First-principles data

GaBSb2 (P-4m2) by DFT (r2SCAN) -> shear modulus (Hill average) 51.00 GPa, Young's modulus (Hill average) 124.0 GPa, elastic constant C11 146.1 GPa, elastic constant C12 22.38 GPa, elastic constant C13 45.59 GPa, elastic constant C33 134.3 GPa